| Compound | Symmetry | System | Method | Result |
|---|---|---|---|---|
| Zr3O | P6322 | - | r2SCAN | critical temperature Tc (Coulomb pseudopotential μ* = 0.10) 7.8 K; critical temperature Tc (Coulomb pseudopotential μ* = 0.16) 4.3 K |
| tin(IV) selenide | R-3m | at 300 K | r²SCAN+rVV10 | median mean free path of heat-carrying phonons 31 nm; median speed of heat-carrying phonons 2.3 km s⁻¹; median lifetime of heat-carrying phonons 10 ps |